formula & symmetry & case & functional & remark & calculated E$_{gap}$ [eV] & expt. \\
\hline
rhodium (Rh) & - & (0001)-oriented film, about 11 Å thick, with Pd for the outermost Rh & MS2 & - & 0.00 & - \\
aluminum nitride (AlN) & - & - & PBE0@PBE & - & 6.18 & band gap 6.2 eV (wurtzite, 298 K) \\
trigonal SrGeTeS$_{6}$ (11$\bar{2}$0) surface & No. 149 & 6.3 Å film & HSEsol & doubtful: the cells may differ in a second way, such as a distortion that only some of them made, so their differences needn't come from the stated change & 2.65 & - \\
tetragonal In$_{5}$As$_{2}$Sb$_{3}$ & No. 119 & - & LDA & - & 0.00 & InAs0.4Sb0.6 (alloy, F-43m): optical gap 0.1 eV (298 K, approximate composition of gap minimum; may be raised by Moss-Burstein shift, optical absorption) \\